DFT results

| Compound | Space group | System | Theory | Remark | Result | lab value |
|---|---|---|---|---|---|---|
| LaTlS2 | R3m | - | PET-OMAD-S (machine-learned potential) | - | stiffness matrix element C44 15.46 GPa; isotropic Poisson ratio (VRH) 0.367; aggregate compressional wave velocity VP 3.227 km/s; aggregate shear-wave velocity VS 1.479 km/s; Debye temperature (elastic) 163.7 K | - |
| CuInGeS4 | I-4 | +3% biaxial strain in the (100) plane, other dimensions held | r2SCAN | - | E_strain 12.13 meV/atom; mean in-plane normal stress in the tension-positive convention 2.730 GPa | - |
| Pb2CdSnTe4 | R3m | - | BLYP | doubtful: it relaxed to a cell whose proportions differ from the given one's by over 8% | volume per atom 38.9 Å³/atom | - |
| Sn3ZnSe4 | Amm2 | - | HSE06 | - | ΔHf -0.41 eV/atom | - |
| KNaLi2Se2 | P4mm | - | TASK | doubtful | direction-averaged hole mass mh (harmonic mean) 1.057 m_e | - |
| Sc2RuPd | P4/mmm | on the lattice of Sc2RuNi | PBEsol+SOC | - | computed band gap 0.00 eV | - |
| NbTi5C6 | P-3m1 | +3% uniaxial strain along [0001], other dimensions held | HSE06 | - | computed band gap 0.00 eV | - |
| MgPbZnSe3 | P3m1 | - | r2SCAN | - | direction-averaged hole mass mh (harmonic mean) 0.639 m_e | - |
| hexagonal InFeO3 | - | pressure: 12 GPa | HSE06 | not the ground state | magnetic moment per atom 1.00 μ_B/atom | - |
| BaMg3Te4 | P63/mmc | - | r2SCAN | - | density ρ 4.976 g/cm³; mean NN distance 3.056 angstrom; lattice constant a 4.361 angstrom; length of lattice vector c 29.20 angstrom; d_avg (Te site to first-shell neighbours) 3.017 angstrom | - |
| Nb3Ru4Cu | I4/mmm | - | PBEsol | - | density of states within about 0.2 eV of the Fermi energy 0.349 states/eV per atom; arithmetic mean of the Voigt and Reuss shear moduli 100.2 GPa; Young's modulus (Voigt–Reuss–Hill average) 265.4 GPa; stiffness matrix element C11 407.0 GPa; stiffness matrix element C12 164.0 GPa; stiffness matrix element C13 188.6 GPa | - |
| CBrN | Pmmn | pressure: 8 GPa | PBEsol+D3(BJ) | - | lowest ω_opt(Γ) (< 0 if imaginary) 100.9 1/cm | - |
| MgSiO3 | R32 | at 6 GPa | G0W0+BSE | - | index of refraction n at a wavelength of 589 nm accounting for electron-hole attraction 1.735 | MgSiO3 (clinoenstatite) at ambient pressure: refractive index = 1.654 (at 589 nm, single value for biaxial crystal) |
| Si3Ge2Sn | I-4m2 | - | PET-MAD-S 1.6 (machine-learned potential) | - | ΔHf 0.06 eV/atom | - |
| Ba4FeCoO6 | C2/m | - | r2SCAN+rVV10 | doubtful | direction-averaged hole mass mh (harmonic mean) 0.685 m_e | - |
| AgBi3O6 | P2/m | - | DD-RSH-CAM | - | computed band gap 1.91 eV | - |